{"formula": "GaIn2Mg6", "sg": "P-62m", "case": "Zn_In, 1/6 substitution", "xc": "WC", "remark": "doubtful", "density of states within about 0.4 eV of the Fermi energy [states/eV per atom]": 0.311}
{"formula": "Mo3ZrS5Te3", "sg": "P3m1", "xc": "r2SCAN meta-GGA", "density of states within about 0.4 eV of the Fermi energy [states/eV per atom]": 0.202, "near-E_F spin polarization [%]": 27.49, "highest spin moment of any atom [Bohr magnetons]": 0.330}
{"formula": "GaAuSc", "sg": "P6_3/mmc", "case": "neutral Ga_Sc, cell size N_atoms = 36", "xc": "DFT (PBEsol)", "density of states within about 0.4 eV of the Fermi energy [states/eV per atom]": 0.561}
{"formula": "AuPd8Sr3", "sg": "C2/m", "case": "neutral Au_i, cell size N_atoms = 36", "xc": "r2SCAN meta-GGA", "remark": "doubtful: a label or description may not fit the structure that was computed", "density of states within about 0.4 eV of the Fermi energy [states/eV per atom]": 0.542}
{"formula": "NiIn2Co5", "sg": "Cm", "xc": "HSE12s", "density of states within about 0.4 eV of the Fermi energy [states/eV per atom]": 0.183, "near-E_F spin polarization [%]": 14.53, "highest spin moment of any atom [Bohr magnetons]": 2.474}
{"formula": "InAu8", "sg": "C2/m", "case": "neutral H_i, cell size N_atoms = 27", "xc": "HSE06 hybrid DFT", "density of states within about 0.4 eV of the Fermi energy [states/eV per atom]": 0.228}
{"formula": "Sc5Se4", "sg": "I4/m", "case": "neutral V_Sc (5-fold site), cell size N_atoms = 27", "xc": "TM", "density of states within about 0.4 eV of the Fermi energy [states/eV per atom]": 0.816}
{"formula": "Sr2Au5Al5", "sg": "Pmmm", "xc": "WC", "density of states within about 0.4 eV of the Fermi energy [states/eV per atom]": 0.379}
{"formula": "HfFe2PbO6", "sg": "Pmn2_1", "xc": "DFT (PBEsol)", "remark": "not the ground state", "density of states within about 0.4 eV of the Fermi energy [states/eV per atom]": 0.600, "near-E_F spin polarization [%]": -53.73, "highest spin moment of any atom [Bohr magnetons]": 2.820}
{"formula": "Cd2Zn25", "sg": "Cm", "case": "far configuration", "xc": "DFT-LDA", "remark": "doubtful: the cells may differ in a second way, such as a distortion that only some of them made, so their differences needn't come from the stated change", "density of states within about 0.4 eV of the Fermi energy [states/eV per atom]": 0.218}
{"formula": "Co3Si", "sg": "Fm-3m", "case": "neutral Si_Co (next to 4 Co and 4 Si), cell size N_atoms = 32", "xc": "r2SCAN-L", "density of states within about 0.4 eV of the Fermi energy [states/eV per atom]": 0.862, "near-E_F spin polarization [%]": -49.56, "net spin magnetization integrated over the cell [Bohr magnetons]": 25.62, "highest spin moment of any atom [Bohr magnetons]": 1.494}
{"formula": "Mo2WCr3C6", "sg": "P3m1", "case": "neutral V_C (site 4 of 6), cell size N_atoms = 48", "xc": "HSE03", "density of states within about 0.4 eV of the Fermi energy [states/eV per atom]": 0.255}
{"formula": "AgTi2", "sg": "I4/mmm", "xc": "r2SCAN+rVV10", "density of states within about 0.4 eV of the Fermi energy [states/eV per atom]": 0.724}
{"formula": "Al3Zn4AgBa2", "sg": "P-4m2", "case": "Pb_Ag, 1/4 substitution", "xc": "r2SCAN meta-GGA", "density of states within about 0.4 eV of the Fermi energy [states/eV per atom]": 0.481}
{"formula": "Sr8AsP5", "sg": "I-4", "case": "neutral H interstitial, 28-atom cell", "xc": "MGGAC", "density of states within about 0.4 eV of the Fermi energy [states/eV per atom]": 0.745}
{"formula": "TiZr4HfN6", "sg": "Pm", "case": "neutral V_Zr (site 4 of 4), cell size N_atoms = 24", "xc": "HSE06 hybrid DFT", "density of states within about 0.4 eV of the Fermi energy [states/eV per atom]": 0.239}
{"formula": "Mo3VS6Se2", "sg": "P3m1", "case": "neutral S-on-Se antisite (site 1 of 2), 36-atom cell", "xc": "vdW-DF2", "density of states within about 0.4 eV of the Fermi energy [states/eV per atom]": 0.170, "near-E_F spin polarization [%]": -29.94, "net spin magnetization integrated over the cell [Bohr magnetons]": 2.428, "highest spin moment of any atom [Bohr magnetons]": 0.756}
{"formula": "Sn2In4Au3", "sg": "P-3m1", "case": "neutral Sn_i, cell size N_atoms = 36", "xc": "r2SCAN+SOC", "density of states within about 0.4 eV of the Fermi energy [states/eV per atom]": 0.324}
{"formula": "AlRh3", "sg": "P4/mbm", "xc": "HISS", "density of states within about 0.4 eV of the Fermi energy [states/eV per atom]": 0.458}
{"formula": "ζ′-SnAu5", "case": "Sn-site vanadium, 1/4 substitution", "xc": "SOGGA11", "remark": "doubtful: the run may have ended in a false, metastable or unconverged electronic or spin state", "density of states within about 0.4 eV of the Fermi energy [states/eV per atom]": 0.487, "net spin magnetization integrated over the cell [Bohr magnetons]": 0.000, "highest spin moment of any atom [Bohr magnetons]": 0.000}
{"formula": "La3Se2S", "sg": "P-3m1", "case": "neutral V_La (next to 6 Se), cell size N_atoms = 24", "xc": "vdW-DF3-opt2", "density of states within about 0.4 eV of the Fermi energy [states/eV per atom]": 0.487}
{"formula": "Ti8Ge4AlSnPb2", "sg": "C2/m", "xc": "DFT (PBEsol)", "density of states within about 0.4 eV of the Fermi energy [states/eV per atom]": 0.617}
{"formula": "Pt4S4Se3Te", "sg": "P3m1", "xc": "DFT-LDA", "density of states within about 0.4 eV of the Fermi energy [states/eV per atom]": 0.273}
{"formula": "Ga4YbMg", "sg": "P-6m2", "case": "Sr_Yb, 1/6 substitution", "xc": "HSEsol", "remark": "doubtful", "density of states within about 0.4 eV of the Fermi energy [states/eV per atom]": 0.167}
{"formula": "Ga2PdRhLa", "sg": "I-4m2", "case": "Si_Ga, 1/10 substitution", "xc": "DFT (PBEsol)", "density of states within about 0.4 eV of the Fermi energy [states/eV per atom]": 0.612}
{"formula": "A15 PtNb3", "case": "Ta_Pt, 1/8 substitution", "xc": "r2SCAN+SOC", "density of states within about 0.4 eV of the Fermi energy [states/eV per atom]": 0.925}
{"formula": "CoIrCaSi2", "sg": "I-4m2", "xc": "HSE06 hybrid DFT", "density of states within about 0.4 eV of the Fermi energy [states/eV per atom]": 0.245}
{"formula": "CuPd2", "sg": "I4/mmm", "case": "Zn_Cu, 1/9 substitution", "xc": "HISS", "remark": "doubtful", "density of states within about 0.4 eV of the Fermi energy [states/eV per atom]": 0.401}
{"formula": "SnZn2Pt9", "sg": "P4/mmm", "case": "Al_Pt (site 2 of 4), 1/18 substitution", "xc": "rVV10", "density of states within about 0.4 eV of the Fermi energy [states/eV per atom]": 0.563}
{"formula": "ZrHfCTe", "sg": "P6_3mc", "case": "neutral H_i, cell size N_atoms = 32", "xc": "HISS", "density of states within about 0.4 eV of the Fermi energy [states/eV per atom]": 0.215}
{"formula": "ZrAgAl", "sg": "P63/mmc", "xc": "DFT (PBEsol)", "density of states within about 0.4 eV of the Fermi energy [states/eV per atom]": 0.725}
{"formula": "Hf3Si2", "sg": "P4/mbm", "case": "Cd_Hf (4-fold site), 8.33% Cd-doped", "xc": "optPBE-vdW", "density of states within about 0.4 eV of the Fermi energy [states/eV per atom]": 0.545}